We ran GGA-PBEsol on MnP-type PdGe(110) [Pnma, No. 62] (4.5 Å slab) (remark: doubtful: the average over energy may be far from the value at the Fermi level itself, and can even change the other way) and found that its density of states within about 0.2 eV of the Fermi level is 0.466 states/eV per atom.
When a Pt-on-Bi substitution (Pt<sub>Bi</sub>) (site 2 of 2) in GeBi<sub>4</sub>Te<sub>7</sub> [P-3m1, No. 164] (1 out of 12) is calculated with rVV10, the net spin moment of the cell is 0.999 μB and the largest spin moment on one atom is 0.217 μB.
We ran SevenNet-l3i5 (machine-learned potential) on Ba<sub>2</sub>Sn<sub>2</sub>S<sub>5</sub>O [I4/mmm, No. 139] and found that its elastic Debye temperature is 293.0 K.
We ran r2SCAN meta-GGA on Ti<sub>3</sub>Ir<sub>2</sub>NiInAl<sub>2</sub>(010) [Amm2, No. 38] (12.5 Å slab) and found that its density of states within about 0.2 eV of the Fermi level is 0.734 states/eV per atom.
When a neutral Ca monovacancy (V<sub>Ca</sub>) (6-fold site) in Ca<sub>3</sub>Pd<sub>2</sub> [P4/mbm, No. 127] (30-site supercell) is calculated with vdW-DF3-opt2, the density of states within about 0.4 eV of the Fermi level is 0.476 states/eV per atom.
We ran HSE06 hybrid DFT on a neutral Se monovacancy (V<sub>Se</sub>) (site 6 of 7) in Cd<sub>7</sub>HgSe<sub>7</sub>Te [Cm, No. 8] (32-atom supercell, referenced to the pure elements) (remark: doubtful: it includes the strain energy of another functional's geometry) and found that its formation energy is 2.0 eV.
We ran DFT-LDA on a La-on-Np substitution (La<sub>Np</sub>) in NpAl<sub>3</sub> [Pm-3m, No. 221] (1 out of 8) (remark: doubtful: the moment doesn't fit the electron count, so bands are partly filled on this k-mesh) and found that its net spin moment of the cell is 5.04 μB and its largest spin moment on one atom is 3.478 μB.
We ran MACE-MPA-0 (machine-learned potential) on SrAu<sub>2</sub>Sn<sub>2</sub>(010) [P2<sub>1</sub>/m, No. 11] (9.2 Å slab) and found that its surface energy is 0.5 J/m2.
When a (101)-oriented surface of TbTi₂Ga₄ [I4/mmm] (film thickness 12.6 Å) is calculated with PBEsol+DMFT, the largest lasting moment of a d shell in the paramagnet is 0.469 μB, the largest instantaneous moment of a d shell is 1.677 μB and the mass enhancement of the quasiparticles is 1.224.
We ran Hartree-Fock on Sb2ScAlO6 [R3m] and found that its volume is 14 Å³/atom.
When a (100) slab of ZrIrSi (≈13-Å-thick layer) is calculated with MS-B86bl, the density of states within about 0.2 eV of the Fermi level is 0.636 states/eV per atom.
We ran TM on YHfSb(100) [P4/nmm, No. 129] (8.5 Å slab) and found that its work function is 3.8 eV.
When a Mg-on-In substitution (Mg<sub>In</sub>) in MnAu<sub>5</sub>In [P4/mmm, No. 123] (1 out of 4) is calculated with HSE06 hybrid DFT, the density of states within about 0.4 eV of the Fermi level is 0.291 states/eV per atom, the spin polarisation near the Fermi level is -6.54 %, the net spin moment of the cell is 19.08 μB and the largest spin moment on one atom is 4.605 μB.
We ran r²SCAN-L on SrY<sub>3</sub>In<sub>4</sub> [P4/mmm, No. 123] and found that its density of states within about 0.4 eV of the Fermi level is 0.588 states/eV per atom.
When CaCd<sub>2</sub>TeO<sub>6</sub> [R3, No. 146] is calculated with GGA-PBEsol, the formation energy is -1.6 eV/atom.
When a Pb-on-Nb substitution (Pb<sub>Nb</sub>) in NbS [P3m1, No. 156] (1 out of 18) is calculated with GGA-PBEsol, the substitution energy is 4.1 eV.
When ZrTiSi<sub>4</sub>(100) [Pmma, No. 51] (5.4 Å slab) is calculated with r²SCAN+D3(BJ), the work function is 4.3 eV.
We ran r²SCAN+D4 on a neutral P vacancy in Al3N2P [I-4m2] (54-atom cell, from the pure elements) and found that its formation energy is 1.2 eV.
We ran GGA-PBEsol on BaSnO<sub>2</sub> [Pmmn, No. 59] and found that its volume is 23 Å³/atom.
When the (100) surface of InAl4P4As [Imm2] (7.9 Å film) is calculated with GGA-PBEsol, the ionization potential is 5.5 eV.
When Ba2Ga3Ge [P6/mmm] is calculated with OFR2 (remark: doubtful: it includes the strain energy of another functional's geometry), the formation energy is -0.6 eV/atom.
We ran DFT-LDA on CaCu<sub>6</sub>Ge<sub>2</sub> [P4/mmm, No. 123] and found that its density of states within about 0.4 eV of the Fermi level is 0.308 states/eV per atom.
We ran HSE06 hybrid DFT on MgHf<sub>4</sub>Zn<sub>5</sub>(110) [P4/mmm, No. 123] (4.6 Å slab) and found that its density of states within about 0.2 eV of the Fermi level is 0.583 states/eV per atom.
When a neutral H vacancy in KBaCoH6 [F-43m] (36-atom cell) is calculated with r²SCAN+rVV10, the net spin moment of the cell is 1 μB and the largest spin moment on one atom is 0.588 μB.